NiAs2O6 (10-11) (#162); r²SCAN+U; surface energy per unit area: 1.1 J m-2
Pb3Bi4O9 (R3), (10-10) surface; DFT (r2SCAN) (remark: perhaps lowered by a distortion); surface energy per unit area: 0.2 J m-2